DFT results

| crystal | functional | remark | result |
|---|---|---|---|
| Si0.74B0.21Zr0.05O1.9 glass | r2SCAN+rVV10 | a learned potential made the glass; the cells have voids | harmonic specific heat at 500 K 0.961 J/g·K; harmonic specific heat at 600 K 1.03 J/g·K |
| W0.51Y0.2Zr0.17Al0.12 glass | r2SCAN | a learned potential made the glass | harmonic specific heat at 100 K 0.133 J/g·K; harmonic specific heat at 150 K 0.160 J/g·K; harmonic specific heat at 200 K 0.172 J/g·K; harmonic specific heat at 250 K 0.178 J/g·K; harmonic specific heat at 300 K 0.182 J/g·K; harmonic specific heat at 400 K 0.186 J/g·K |